Calculated properties

formula, space group, system, theory, remark, result
tetragonal Cu3AlTe4, #121, "+2% strain along the [001] axis, no transverse cell relaxation", r2SCAN, -, DOS within ~0.2 eV of EF 0.615 states/eV per atom
orthorhombic Ti2VSi3, #38, under biaxial strain of -1% in the (010) plane, LDA (VWN), -, DOS within ~0.2 eV of EF 0.682 states/eV per atom
La2NiCuSi4, Amm2, -, MS-B86bl, -, DOS within ~0.2 eV of EF 0.276 states/eV per atom
MoP2, C2/m, "+2.4% uniaxial strain along [001], other dimensions held", HSE06, -, DOS within ~0.2 eV of EF 0.128 states/eV per atom; strain energy Es 9.649 meV per atom; axial stress under uniaxial loading (tensile positive) 9.235 GPa
Al5N2P2Bi, I-4m2, -, revTPSS, doubtful, DOS within ~0.2 eV of EF 0.264 states/eV per atom
cubic TiBi, #198, -, PBEsol, -, DOS within ~0.2 eV of EF 0.615 states/eV per atom; modulus of rigidity (Hill average) 46.06 GPa; E_VRH 119.5 GPa; elastic stiffness constant C11 181.1 GPa; elastic stiffness constant C12 57.07 GPa; elastic stiffness constant C44 37.69 GPa
trigonal HfNbSi2C4, #156, -, r2SCAN, -, DOS within ~0.2 eV of EF 0.357 states/eV per atom
tetragonal SrMg2InGe, #107, 4.5 GPa, MS-B86bl, -, DOS within ~0.2 eV of EF 0.250 states/eV per atom
trigonal Hf3TaBi2As2, #156, lattice fixed to that of Hf3ZrBi2As2, r2SCAN, -, DOS within ~0.2 eV of EF 0.363 states/eV per atom; modulus of rigidity (Hill average) 52.23 GPa; E_VRH 133.9 GPa; elastic stiffness constant C11 146.9 GPa; elastic stiffness constant C12 74.44 GPa; elastic stiffness constant C13 79.67 GPa
hexagonal YZn2Al, #194, lattice fixed to that of YPd2Al, HSE06, -, DOS within ~0.2 eV of EF 0.175 states/eV per atom; modulus of rigidity (Hill average) 50.09 GPa; E_VRH 124.5 GPa; elastic stiffness constant C11 153.0 GPa; elastic stiffness constant C12 63.69 GPa; elastic stiffness constant C13 49.36 GPa
trigonal Y2Ni4In3, #164, -, PBEsol, -, DOS within ~0.2 eV of EF 0.644 states/eV per atom
orthorhombic SrIrNi, #74, -, LDA, -, DOS within ~0.2 eV of EF 0.744 states/eV per atom
orthorhombic Co5Fe3, #65, -, WC, -, DOS within ~0.2 eV of EF 0.982 states/eV per atom; near-EF spin polarization -67.66 %; largest on-site spin moment 2.672 μ_B
rhombohedral Sc5Ga2C3, #166, -, PBEsol, -, DOS within ~0.2 eV of EF 0.918 states/eV per atom
tetragonal Gd2AgZn, #123, -, MS-B86bl, -, DOS within ~0.2 eV of EF 0.728 states/eV per atom; average Fermi velocity 3.517 10⁵ m/s; near-EF spin polarization 17.77 %; largest on-site spin moment 7.007 μ_B
hexagonal TiTe, #187, -, WC, -, DOS within ~0.2 eV of EF 0.349 states/eV per atom; average Fermi velocity 1.937 10⁵ m/s
famatinite (Cu3SbS4), -, "ε_[110] = +0.8%, uniaxial", LDA, -, DOS within ~0.2 eV of EF 0.181 states/eV per atom
trigonal Sn2TiSe5Te, #156, -, LDA+SOC, -, DOS within ~0.2 eV of EF 0.314 states/eV per atom
monoclinic TiRu2Al5, #10, lattice fixed to that of TiNi2Al5, r2SCAN, -, DOS within ~0.2 eV of EF 0.669 states/eV per atom
V2Sn, I4/mmm, "+4.5% biaxial strain in the (001) plane, other dimensions held", r2SCAN, -, DOS within ~0.2 eV of EF 0.646 states/eV per atom; average Fermi velocity 3.180 10⁵ m/s; strain energy Es 64.16 meV per atom; average in-plane stress (tensile positive) 13.18 GPa
cubic HfFe4Al, #216, up-up-down-down spin configuration, PBEsol+SOC, -, DOS within ~0.2 eV of EF 1.606 states/eV per atom; largest on-site spin moment 0.840 μ_B; highest atom-resolved orbital moment mL in absolute value 0.036 μ_B; total energy with respect to the ferromagnetically initialised state 136.7 meV per Fe atom
antiperovskite Sc3InN, #221, "ε_[001] = +1%, uniaxial", r2SCAN, -, DOS within ~0.2 eV of EF 0.485 states/eV per atom; strain energy Es 1.038 meV per atom; axial stress under uniaxial loading (tensile positive) 1.965 GPa
cubic Sc2RuAu, #225, -, OFR2, -, DOS within ~0.2 eV of EF 0.555 states/eV per atom; average Fermi velocity 5.884 10⁵ m/s
α′-Ag3In, #221, "ε_[111] = +3.6%, uniaxial", MVS, -, DOS within ~0.2 eV of EF 0.288 states/eV per atom; average Fermi velocity 12.70 10⁵ m/s
triclinic V2WSiGe5, #1, "-3.6% strain along the [010] axis, no transverse cell relaxation", HSE06, -, DOS within ~0.2 eV of EF 0.269 states/eV per atom; strain energy Es 21.34 meV per atom; axial stress under uniaxial loading (tensile positive) -13.99 GPa
tetragonal Ba2HfTaO6, #123, under biaxial strain of -1% in the (110) plane, r2SCAN, -, DOS within ~0.2 eV of EF 0.239 states/eV per atom; strain energy Es 3.704 meV per atom; average in-plane stress (tensile positive) -4.027 GPa
CoCu3, P4/nmm, -, HSE06, -, DOS within ~0.2 eV of EF 0.318 states/eV per atom; near-EF spin polarization -25.98 %
tetragonal Mn2Zr2CGe2, #139, -, MS0, -, DOS within ~0.2 eV of EF 0.548 states/eV per atom; near-EF spin polarization -10.50 %; largest on-site spin moment 2.719 μ_B
BaGe2, P6/mmm, on the lattice of BaSi2, OFR2, -, DOS within ~0.2 eV of EF 0.585 states/eV per atom; average Fermi velocity 5.655 10⁵ m/s
rhombohedral Ta2V3W, #166, under biaxial strain of -1% in the (11-20) plane, LDA, "doubtful: the average over energy may be far from the value at the Fermi level itself, and can even change the other way", DOS within ~0.2 eV of EF 0.564 states/eV per atom
gray As, R-3m, +4.5% uniaxial strain along [11-20], BLYP, "doubtful: the k-mesh, or the interpolation on it, may be too coarse", DOS within ~0.2 eV of EF 0.092 states/eV per atom
h-ZrRuP, #189, under biaxial strain of +0.5% in the (11-20) plane, LDA, "doubtful: the average over energy may be far from the value at the Fermi level itself, and can even change the other way", DOS within ~0.2 eV of EF 0.648 states/eV per atom